Calculated properties

GGA-PBEsol gives a neutral platinum interstitial (Pt$_{i}$) in Pt-Ga compound Pt$_3$Ga$_7$ (space group Im$\bar{3}$m, #229) (40-atom host supercell) a max. displacement of host atoms of 0.169 Å.
PBE+D3(BJ) predicts that a neutral hydrogen interstitial (H$_{i}$) in L-antimony(III) oxide fluoride (space group Pnma, #62) (24-atom host supercell) has a max. displacement of host atoms of 1.329 Å.